compound; symmetry; system; functional; remark; result
hexagonal AgBa₂CuSb₂; P6̄m2, #187; on the lattice of Ba2AgCuAs2; DFT (PBEsol); -; min. optical phonon freq. at Γ (imag. as negative) 30.67 1/cm
rhombohedral Ag₂MgSr; R3̄m, #166; -; HSE06 hybrid DFT; -; min. optical phonon freq. at Γ (imag. as negative) 79.92 1/cm
monoclinic Ag₂Au₃; C2/m, #12; -; MACE-MPA-0 (machine-learned potential); -; min. optical phonon freq. at Γ (imag. as negative) 56.74 1/cm
rhombohedral Cr₃N₂; R3̄m, #166; -2.4% uniaxial strain along [1-100]; MACE-MPA-0 (machine-learned potential); -; min. optical phonon freq. at Γ (imag. as negative) 140.2 1/cm
Cl; P21/c; at 4.5 GPa; DFT-LDA; -; min. optical phonon freq. at Γ (imag. as negative) 91.15 1/cm
tetragonal PdTa₂; P4/nmm, #129; +0.75% shear strain between [001] and [100]; EAM (force field); -; min. optical phonon freq. at Γ (imag. as negative) 71.91 1/cm
tetragonal Cr₅Mo₃; P4/mmm, #123; -; DFT (PBEsol); -; min. optical phonon freq. at Γ (imag. as negative) 83.95 1/cm
monoclinic Ag₂GeHgSSe₃; Cm, #8; -0.5% biaxial strain in the (001) plane; DFT (PBEsol); -; min. optical phonon freq. at Γ (imag. as negative) 20.00 1/cm
rhombohedral BaLa₂Pt; R3m, #160; -; r2SCAN meta-GGA; -; min. optical phonon freq. at Γ (imag. as negative) 23.39 1/cm
tetragonal Mn₂PSiY; I4mm, #107; -; HSE06 hybrid DFT; doubtful; min. optical phonon freq. at Γ (imag. as negative) 156.6 1/cm
tetragonal AgPtTi₂; P4/mmm, #123; -; DFT (PBEsol); -; "min. optical phonon freq. at Γ (imag. as negative) 34.78 1/cm; phonon-limited basal-plane resistivity at 300 K 23.21 μΩ·cm; c-axis resistivity due to electron-phonon scattering at 300 K 20.41 μΩ·cm; λ 0.608; electron mean free path at 300 K 3.260 nm"
Sn4SiGe5; R3m; -; r2SCAN meta-GGA; -; min. optical phonon freq. at Γ (imag. as negative) 32.21 1/cm
tetragonal Al₃N₂P; I4̄m2, #119; -; DFT (PBEsol); -; min. optical phonon freq. at Γ (imag. as negative) 172.3 1/cm
cubic Hf₃Zn; Pm3̄m, #221; -; HSE06 hybrid DFT; -; min. optical phonon freq. at Γ (imag. as negative) 124.3 1/cm
monoclinic BrCl₂Ga; C2/m, #12; -; PET-OMAD-S+D3(BJ) (machine-learned potential); -; min. optical phonon freq. at Γ (imag. as negative) 30.09 1/cm
tetragonal Fr₂H₃Rb; I4/mmm, #139; -3% biaxial strain in the (100) plane, other dimensions held; DFT (PBEsol); -; "min. optical phonon freq. at Γ (imag. as negative) 22.88 1/cm; direction-averaged optical dielectric constant 3.729; mean long-wavelength refractive index 1.931"